Simulation summary

vitreous GeS₂, reaction S-S + HCl → S-Cl + H-S of one molecule with one S-S bond, at one 2.06 Å bond picked as typical, with the attacked S bonded to 1 S and 1 Ge, and the leaving S to 1 S and 1 Ge at an angle of 94° to the bond, with the molecule beside it, before it reacts; r2SCAN+rVV10 (remark: a learned potential made the glass); partial charge of the attacked sulfur from Bader analysis: -0.32 e; net atomic charge of the leaving S from Bader analysis: -0.33 e; Bader charge on the Cl atom of the molecule: -0.35 e; partial charge (Bader) on the transferred H: 0.32 e